Calculated properties

| Compound | Space group | Theory | Result |
|---|---|---|---|
| K3Cr4O12(PO4) | Cc, #9 | DFT (r2SCAN) | O 2p PDOS per atom integrated over occupied states 4.7; centroid of the occupied O 2p PDOS (E_VBM = 0) -2.13 eV |
| Fr3NpF6 | C2/m, #12 | DFT (r2SCAN) | electron band mass 0.42 m0 |
| CuCo4GaS8 | F-43m, #216 | DFT (r2SCAN) | average net Bader charge per Cu atom 0.57 e; average net Bader charge per Co atom 0.82 e; average net Bader charge per Ga atom 1.26 e; average net Bader charge per S atom -0.64 e |
| La2Ni6B | R-3m | DFT (r2SCAN) | Ni NQCC (absolute value) 15.3 MHz; highest nuclear quadrupole resonance frequency of nickel 8.57 MHz; B-site V_zz -0.34 ×10²¹ V/m²; boron electric field gradient (EFG) asymmetry parameter 0.00; B NQCC (absolute value) 0.330 MHz; highest nuclear quadrupole resonance frequency of boron 0.165 MHz |
| CaPt2Si2 | P4/nmm, #129 | DFT (r2SCAN) | average net Bader charge per Ca atom 1.43 e; average net Bader charge per Pt atom -1.66 e; average net Bader charge per Si atom 0.94 e |
| C11H14N2O6S | P21 | r2SCAN + spin-orbit coupling | VB spin splitting 0.00 meV; spin-orbit-induced spin splitting in the conduction band 0.00 meV |
| MgFe4Rh5 | P4/mmm, #123 | DFT (r2SCAN) | log-log slope of magnetic moment versus volume 0.25; inverse volume compressibility 187 GPa |
| RaTl2Po2 | R-3m | r2SCAN+rVV10 | volume 41.3 A^3/atom |
| LaY3Mn4Si4 | P4mm | DFT (r2SCAN) | La 5d PDOS per atom integrated over occupied states 2.4; lanthanum 5d band centre (filled states only, Fermi level at zero) -2.19 eV; La 4f PDOS per atom integrated over occupied states 0.2; lanthanum 4f band centre (filled states only, Fermi level at zero) -1.74 eV; Y 4d PDOS per atom integrated over occupied states 2.1; yttrium 4d band centre (filled states only, Fermi level at zero) -2.19 eV |
| Li2GdIO6 | R-3, #148 | DFT (r2SCAN) | electron band mass 0.93 m0 |
| PbEu2SnTe4 | P4/mmm, #123 | r2SCAN+rVV10 | splitting between the top valence band and the next same-spin band 0.00 eV |
| CsLiUS3 | Cmcm, #63 | r2SCAN+rVV10 | volume 26.9 A^3/atom |
| Ta2NbWCo2 | Fmm2, #42 | DFT (r2SCAN) | formation energy from the elements -0.08 eV atom⁻¹ |
| NaTlAgCl3 | P2_1/m, #11 | r2SCAN+rVV10 | centroid of the occupied Cl 3p PDOS (E_VBM = 0) -1.93 eV |
| Ba2PtCu3Sb4 | P-4m2, #115 | DFT (r2SCAN) | imaginary part of the dielectric constant due to interband transitions at 3 eV 11; imaginary part of the dielectric constant due to interband transitions at 5 eV 8.0 |
| ScZr2Pt9 | P4/mmm, #123 | DFT (r2SCAN) | Sc 3d contribution to N(E_F) in states per eV per Sc atom 0.049; Zr 4d contribution to N(E_F) in states per eV per Zr atom 0.079; Pt 5d contribution to N(E_F) in states per eV per Pt atom 0.34 |